DFT results

Compound, Symmetry, System, Functional, QTAIM atomic charge of Hf in the ground state [e], Δq_Bader(Hf) relative to the pristine bulk [e]
monoclinic HfO2, P21/c, "oxygen vacancy defect, charge +2, on the O site with 3 Hf at 2.04 to 2.14 Å, atom: Hf with 6 O at 2.02 to 2.19 Å, 2.3 Å from the defect", r²SCAN, 2.59, -0.06